Zn₂CaPI₃ in Pm, No. 6 was studied in GW (G₀W₀@HSE06), where its computed band gap equals 4.08 eV.